Computed values

ordered Sn$_{0.5}$Ge$_{2.5}$V$_2$ (space group Imm2), on the lattice of SnSi4Ge5 by vdW-DF-cx (remark: doubtful) → density of states within about 0.2 eV of the Fermi level 0.843 states/eV per atom, spin polarisation near the Fermi level 11.64 %, largest spin moment on one atom 1.280 μB
InScO$_3$ (space group P6$_3$/mmc), +1.5% biaxial strain in the (0001) plane by MACE-MPA-0 (machine-learned potential) → energy relative to the unstrained cell 5.478 meV/atom, mean in-plane stress, positive in tension 4.317 GPa
Sb4Se3Te3 (space group Pmn21), +0.5% biaxial strain in the (010) plane by HSE06@PBE → calculated smallest direct gap 0.748 eV
RuCoCuAl3 (space group Amm2), +2.4% uniaxial strain along [100] by PBE → volume 13.0 Å³ per atom